First-principles data

Calculations on HfI4 adsorbed on a full inhibitor layer of acetic acid (bound by AcOH + OH* → C2H3O2* + H2O; 6.7 per nm²) on amorphous HfO2 with 6.7 OH per nm² (1.19 nm² cell) with r2SCAN+rVV10 (remark: one patch of a glass that a learned potential made) yield a shortest distance from the molecule's Hf to an inhibitor's O of 2.03 Å, a height of the precursor's Hf above the undisturbed layer's top heavy atom of 1.4 Å and a net Bader charge of the adsorbed molecule of -0.05 e.
Calculations on HfCl4 adsorbed on a full inhibitor layer of trimethoxy(propyl)silane (bound by Si(nPr)(OMe)3 + H* → SiC5H13O2* + CH4O; 2.8 per nm²) on amorphous SiO2 with 4.1 OH per nm² (1.45 nm² cell) with r2SCAN+rVV10 (remark: one patch of a glass that a learned potential made; the slab has a lower form) yield a shortest distance from the molecule's Hf to an inhibitor's O of 2.26 Å, a height of the precursor's Hf above the undisturbed layer's top heavy atom of 0.4 Å and a net Bader charge of the adsorbed molecule of -0.06 e.
With r2SCAN+rVV10, we obtain for tetrakis(dimethylamido)hafnium adsorbed on a full inhibitor layer of HCOOH (bound by HCOOH + NH2* → CHO2* + NH3; 4.3 per nm²), less one molecule per cell, on a-Si3N4 with 4.3 NH2/nm² and 4.3 NH/nm² (cell footprint 1.16 nm²) (remark: one patch of a glass that a learned potential made; the slab has a lower form) a shortest distance from the molecule's Hf to an inhibitor's O of 2.38 Å, a height of the precursor's Hf above the undisturbed layer's top heavy atom of 2.0 Å and a net Bader charge of the adsorbed molecule of 0.01 e.